Calculated properties

With r²SCAN+rVV10, we obtain for a short-circuited Ru(0001)/Hf0.5Zr0.5O2(111)/Ru(0001) capacitor with a polar Pca2_1 film (6 cation planes thick, ordered alloy, hcp Ru strained to fit the film, abrupt single-domain model, polarization counted from cubic fluorite, with Ta in place of the metal of the electrode's first plane at its top interface, polarized toward the top interface, at the interface that the polarization points toward) (remark: not checked against measurements; the film became distorted at an interface) a N_contacts/A for O(film)–Ta(electrode) of 17.7 per nm², a length of the shortest contact between oxygen in the film and tantalum in the electrode of 2.11 Å, a mean interfacial bond length between film O and electrode Ta of 2.27 Å, a N_contacts/A for Zr(film)–Ta(electrode) of 22.1 per nm², a length of the shortest contact between zirconium in the film and tantalum in the electrode of 2.94 Å and a mean interfacial bond length between film Zr and electrode Ta of 3.46 Å.